Calculated properties

At the MACE-MPA-0 (machine-learned potential) level, SrMgInAg [I4/mmm] (remark: doubtful: the cell and its end members may not have kept one structure) shows a mixing enthalpy with respect to P4/mmm SrMg2Ag and P4/mmm SrIn2Ag of -24.06 meV atom⁻¹.